{"compound": "SrPt2As2 (10-2)", "space_group": "P2_1/c, No. 14", "method": "r2SCAN+rVV10", "surface energy γ [J/m2]": 0.9}